Simulation summary

RPBE//rev-vdW-DF2 run on Ir(CH₂CHCH₂)₂(CH₂CHCH) on the (100) surface of iridium (remark: the same calculation in rev-vdW-DF2 missed its lab check) finished: formation energy (against Ir(s), CH4(g) and H2(g)) = 9.36 eV